First-principles data

Within rev-vdW-DF2 on r2SCAN+rVV10 geometries, one Ar atom in As2Se3 in the amorphous state (remark: not checked against measurements; a learned potential made the glass; in some cells one of the path's saddles is unconfirmed, so the barrier may be too low, or a lower path may be missing, or the top is approximate, as no saddle converged) is found to have a median of ETS − E_gas for permeation over 5 cells (TS: highest point of the easiest path through the glass, gas: free-gas reference state) of 0.94 eV and a migration barrier from the lowest-energy site to the highest saddle point on the most favorable path through the glass, median across 5 simulation cells of 0.94 eV.